DFT results

WC predicts that MgAg2SnTe4 (I-4, No. 82) (uniaxial strain ε = +2.4% along [100]) has a lowest ω_opt(Γ) (< 0 if imaginary) of 22.40 1/cm.

PET-OMAD-S (machine-learned potential) predicts that NbCu2Ag (P4/mmm, No. 123) has an elastic modulus C44 of 81.77 GPa, a Voigt-Reuss-Hill Poisson ratio ν_VRH of 0.357, a polycrystalline longitudinal sound velocity of 4.566 km s⁻¹, a S-wave velocity of the polycrystalline material of 2.154 km s⁻¹ and a θD from the mean sound velocity of 297.4 K.

BEEF-vdW gives Pb2SeS3 (Fmm2, No. 42) a calculated bandgap energy of 0.2 eV.

vdW-DF2 predicts that Rh2PdZn3 (P4/mmm, No. 123) has a volume of 15 A^3/atom.

r²SCAN gives Ti3TaGe2 (P-3m1, No. 164) a volume of 16 A^3/atom.

N12 predicts that Fr2RbBiH2F4 (I4/mmm) has a direction-averaged hole mass mh (harmonic mean) of 0.858 m₀.

HSE06 gives CuGa3As2Se2 (P-4m2, No. 115) (under an applied pressure of 1.5 GPa) a lowest ω_opt(Γ) (< 0 if imaginary) of 57.61 1/cm.

WC predicts that CaCo2SiGe (I4mm, No. 107) has a calculated bandgap energy of 0.0 eV.

RPA@PBEsol gives Ta2WCu (Fm-3m) (remark: doubtful: it includes the strain energy of another functional's geometry) an enthalpy of formation of 0.1 eV atom⁻¹.

PBEsol gives KLu2NbO6 (R3, No. 146) an enthalpy of formation of -3.0 eV atom⁻¹.

HSE06 gives KCaBr3 (Cmcm, No. 63) (remark: without LO-TO splitting) a highest optical phonon frequency at Γ of 213 1/cm.

PET-OMAD-S (machine-learned potential) gives InGa4P2As3 (R3m, No. 160) (under an applied pressure of 4 GPa) (remark: without LO-TO splitting) a highest optical phonon frequency at Γ of 385 1/cm.

PBEsol predicts that LaPd2Al (R-3m, No. 166) has a mean ρ0 × λ over crystal directions of 12.48 10⁻¹⁶ Ω m², a ρ0λ within the basal plane of 10.20 10⁻¹⁶ Ω m², a c-axis resistivity–mean free path product of 22.63 10⁻¹⁶ Ω m², a Voigt-Reuss-Hill Poisson ratio ν_VRH of 0.342, a polycrystalline longitudinal sound velocity of 4.197 km s⁻¹ and a S-wave velocity of the polycrystalline material of 2.055 km s⁻¹.

MACE-MPA-0 (machine-learned potential) gives Cs2Li2ThO4 (C2/m) a volume of 18 A^3/atom.

PET-MAD-S 1.6 (machine-learned potential) gives Mg2Be3S4Se (Imm2, No. 44) (remark: without LO-TO splitting) a highest optical phonon frequency at Γ of 604 1/cm.

PBEsol predicts that In2GaPAs2 (Imm2, No. 44) has a lowest ω_opt(Γ) (< 0 if imaginary) of 51.48 1/cm, an average lattice thermal conductivity at 300 K of 18.10 W/m-K and a mean κ_lat of the monoisotopic crystal at T = 300 K of 18.17 W/m-K.

HSE06 predicts that Ra2Mg4Se5S (C2, No. 5) has an enthalpy of formation of -1.7 eV atom⁻¹.

TM gives CuGeAsSe (R3m, No. 160) a calculated bandgap energy of 0.0 eV.

PBEsol+DMFT gives Sc3Ni2Hg (P4/mmm, No. 123) a largest screened d-shell local moment in the paramagnetic phase of 0.065 Bohr magnetons, a largest instantaneous d-shell moment m_inst of 1.007 Bohr magnetons and a quasiparticle mass renormalisation of 1.117.

PBEsol predicts that CsLiCu2Br4 (I222, No. 23) has an enthalpy of formation of -1.0 eV atom⁻¹.

PBEsol gives Ta3NbCr8 (P-4m2, No. 115) a bulk modulus B0 of 258 GPa.

PBEsol predicts that Zn2PbSnS4 (P2/m) has an enthalpy of formation of -0.5 eV atom⁻¹.

r²SCAN gives Ba2BiI (R-3m) a volume of 47 A^3/atom.

GW (G0W0@HSE06) gives Al2InBNP3 (Cm, No. 8) a calculated bandgap energy of 1.0 eV.